Crystal; Space group; Case; expt.; Theory; Remark; Result
C3Ta2V; I4/mmm, #139; -; -; DFT (r2SCAN); -; formation energy -0.66 eV/atom
Ge8SiSn3; P31m, #157; -; -; DFT-PBEsol; -; volume 25.3 Å³/atom
Cu3InO2; P2, #3; (100)-oriented surface, 13.7 Å slab; -; DFT-PBEsol; -; work function 3.97 eV
EuGe2; P6/mmm, #191; -; -; MACE-MPA-0 (machine-learned potential); -; formation energy -0.51 eV/atom
hcp Ru; P63/mmc, #194; (0001)-oriented surface, 6.4 Å slab; work function = 5.52 eV (single crystal, (0001) face, photoemission); DFT (r2SCAN); -; work function 4.96 eV
CHfN2Ti2; P3m1, #156; -; -; DFT (r2SCAN); -; density of states within about 0.4 eV of the Fermi level 0.340 states/eV per atom
MgO3Ti; -; (0001)-oriented film, thickness of about 9 Å, with substitution of the outermost Mg by Ge; -; r2SCAN+rVV10; -; electron affinity 3.78 eV
α′-Ag3In; Pm-3m; neutral O interstitial, 32-atom cell; -; DFT (r2SCAN); -; density of states within about 0.4 eV of the Fermi level 0.277 states/eV per atom
TaP; I41md; (110) surface, 4.7 Å film; -; DFT-PBEsol; -; work function 4.67 eV
antiperovskite InNSm3; -; -; -; DFT-PBEsol; -; magnetic moment 3.48 μB/atom
Fe3Ni; -; (111)-oriented film, thickness of about 8 Å, with substitution of the outermost Fe by Mo; -; DFT-PBE; -; magnetic moment 0.55 μB/atom
MgZn4S5; R3m; (11-20) surface, 7.8 Å film; -; DFT (LDA); doubtful: it includes the strain energy of another functional's geometry; surface energy 0.69 J/m2
wurtzite GaP; -; (11-20)-oriented surface, 7.7 Å slab; GaP (F-43m): ionisation energy = 6.01 eV; HSE06@PBE; -; ionization potential 5.97 eV
GaZr2; I4/mcm, #140; neutral antisite Zr on the Ga sublattice (Zr_Ga), 24-atom supercell; -; DFT-PBE; -; density of states within about 0.4 eV of the Fermi level 0.931 states/eV per atom
rutile O2V; P42/mnm, #136; with +2.4% equibiaxial strain applied parallel to (001); -; DFT (r2SCAN); -; "density of states within about 0.4 eV of the Fermi level 0.457 states/eV per atom; spin polarisation near the Fermi level 99.29 %; largest spin moment on one atom 1.119 μB"
MoSSe; R3m; As substituting for S, under -3% of biaxial strain in the (0001) plane (on the ordered crystal's own axes), 1 in 12; -; PBE+D3(BJ); -; "lattice constant a 3.120 Å; lattice constant c 18.45 Å; mean distance from the doped site to its 3 nearest neighbours 2.515 Å; change in volume per atom -1.506 %"
Sb4Se3Te3; C2/m; sheet, 2 layers; -; PBE+D3(BJ); -; cleavage energy 0.44 J/m2
MgO; -; (110)-oriented film, thickness t ≈ 8 Å; -; DFT (LDA); -; ionization potential 5.76 eV
CuLiS; P63/mmc, #194; (11-20)-oriented surface, 9.7 Å slab; -; DFT (r2SCAN); -; ionization potential 5.64 eV
GaO6Sc3; R3, #146; -; -; DFT-PBEsol; -; energy of mixing from Ga2O3 and Sc2O3 in the R-3 structure 16.95 meV/atom
Hf4Se10Zr; C2/m, #12; two-dimensional structure, 1 ML; -; HSE06@PBE; -; computed band gap 1.40 eV
Hg2O4Si; Fddd, #70; two-dimensional structure, 1 ML; -; PBE+D3(BJ); -; electron affinity 3.86 eV
GeSSe; P2/m, #10; two-dimensional structure, 2-layer-thick film; -; DFT-PBEsol; doubtful; density of states within about 0.2 eV of the Fermi level 0.148 states/eV per atom
Cd2Zn3S3Te2; R3m; (11-20) surface, 8.2 Å film; -; PBE+D3; -; electron affinity 3.75 eV